First-principles data

formula & space group & case & method & remark & pair interaction energy (negative = attractive) [eV] \\
\hline
Ir$_4$NbSn$_7$ & Immm & small pair separation & AM05 & doubtful: it includes the strain energy of another functional's geometry & 0.176 \\
In$_5$SnSe$_6$ & P$\bar{1}$ & small pair separation & r2SCAN+SOC & doubtful: it includes the strain energy of another functional's geometry & -0.170 \\
In$_4$Ga$_4$SiP$_5$Sb$_2$ & P3m1 & two widely spaced dopants & WC & doubtful: it includes the strain energy of another functional's geometry & -0.466 \\
Ca$_2$Hf$_2$Ge$_2$O$_9$Cl & P1 & dopant pair: middle & rev-vdW-DF2 & doubtful: it includes the strain energy of another functional's geometry & -2.472 \\
Sc$_4$Al$_4$SO$_{11}$ & P1 & two widely spaced dopants & r2SCAN & - & -0.550 \\
Mg3Zn18S9P2Te10 & P1 & middle pair & LDA & doubtful: it includes the strain energy of another functional's geometry & 0.059 \\
Hf$_5$CdSi$_4$ & P4/m & dopant pair: middle & HISS & doubtful: it includes the strain energy of another functional's geometry & -0.295 \\
Ag4Cu4PO5 & C2 & close pair & LDA & doubtful: it includes the strain energy of another functional's geometry & -0.593 \\
In$_2$Ga$_{13}$Al$_9$N$_{15}$P$_9$ & P31m & small pair separation & r2SCAN+SOC & doubtful: it includes the strain energy of another functional's geometry & -0.084 \\
HfMo11Ge4 & Immm & close pair & PBEsol & doubtful & 0.383 \\
AlPd$_{11}$Sn$_4$ & Ama2 & two widely spaced dopants & HSE06 & doubtful: it includes the strain energy of another functional's geometry & 0.489 \\
Si27PC4 & P1 & far pair & MACE-MPA-0 (machine-learned potential) & doubtful: the cells may differ in a second way, such as a distortion that only some of them made, so their differences needn't come from the stated change & 1.338 \\
Mg$_4$B$_{15}$Ge & P1 & two widely spaced dopants & r2SCAN+rVV10 & doubtful: the reference from which the result counts may be unsound & -1.680 \\
Li5C9PO10 & Cm & far pair & SevenNet-0 (machine-learned potential) & - & -0.277 \\
WSi$_7$GeC$_7$ & Cm & small pair separation & HSE06 & doubtful: it includes the strain energy of another functional's geometry & -1.318 \\
LaMo$_{11}$Ir$_4$ & P1 & dopant pair: middle & optB88-vdW & doubtful: it includes the strain energy of another functional's geometry & -1.419 \\
Ti$_8$FeCo$_7$ & I4/mmm & small pair separation & SevenNet-0 (machine-learned potential) & - & -0.019 \\
Ba7ZrCa4Au4 & Fmm2 & close pair & r2SCAN & doubtful & -0.202 \\
Ba$_7$YAu$_2$Ga$_2$ & Imma & two widely spaced dopants & SevenNet-0 (machine-learned potential) & - & 0.100 \\
Zr$_2$AlFe$_7$Au$_2$ & P2$_1$ & dopant pair: middle & EAM (force field) & - & 0.023 \\
YMg$_7$C$_8$N$_{16}$ & C2/m & dopant pair: middle & r2SCAN & doubtful & -2.037 \\
Nb$_{12}$Al$_{13}$Co & Cm & small pair separation & HSEsol & doubtful: it includes the strain energy of another functional's geometry & 1.289 \\
Ta$_2$Mo$_2$SSe$_6$I & Cm & two widely spaced dopants & rVV10 & - & 0.162 \\
Ba$_2$Pd$_4$SbS$_7$ & P1 & dopant pair: middle & HSE06 & doubtful: it includes the strain energy of another functional's geometry & -0.784 \\